Computed values

BeP2N4 in I-42d, no. 122
functional: HSE06
V/N: 8 Å3/atom

CrCa2H6 in Fm-3m, no. 225
functional: r²SCAN
maximum atomic magnetic moment μ_max: 1.40 Bohr magnetons
Js: 0.25 T
magnitude of the spin polarization at the Fermi level: 100 %
energy of the lowest non-ferromagnetic order relative to the ferromagnetic state: 8 meV per magnetic atom

AgSc2O6P in P2_1/c, no. 14
functional: r2SCAN+rVV10
decomposition energy (negative if stable): 88 meV atom⁻¹
cohesive energy (E_coh): 6.08 eV per atom

WV6Y in P2_1/m, no. 11
functional: r²SCAN
E_form: 0.0 eV per atom

C14 HfFe2 in P63/mmc
functional: r²SCAN
B0: 150 GPa

Mg2SnPBr3 in P-3m1
functional: r2SCAN+rVV10
E_form: -1.2 eV per atom

CoW2MgP4 in P-3m1, no. 164
functional: r2SCAN+rVV10
ρ: 8.20 g/cm3
decomposition energy (negative if stable): 22 meV atom⁻¹
cohesive energy (E_coh): 5.26 eV per atom
DOS at EF: 0.41 per eV per atom

CuMn2 in I4/mmm, no. 139, transition: Néel
functional: r2SCAN linear response
mean-field Néel temperature T_N from linear-response theory: 1951 K
Curie-Weiss temperature from linear response: -2170 K
width of the magnon spectrum calculated by linear response: 264 meV
magnon velocity from linear response: 84.7 km s⁻¹